crystal; space group; method; result
ScAuSn; #186; r²SCAN; "nearest neighbours (Au–Sn) 2.75 Å; nearest neighbours (Sc–Au) 2.86 Å"
RhCu7; Fm-3m; r²SCAN; "nearest neighbours (Cu–Cu) 2.56 Å; nearest neighbours (Rh–Cu) 2.56 Å"
TmAlGe; #63; r²SCAN; "nearest neighbours (Al–Ge) 2.69 Å; nearest neighbours (Tm–Ge) 2.89 Å"
CsNO3; Pmmn; r²SCAN; "nearest neighbours (N–O) 1.25 Å; nearest neighbours (Cs–O) 3.17 Å"